DFT results

1. orthorhombic Se [Pmc2_1], at 1.5 GPa: PBE+D3(BJ) density of states at the Fermi level 0.481 states/eV per atom, enthalpy relative to the P3121 structure 84.99 meV/atom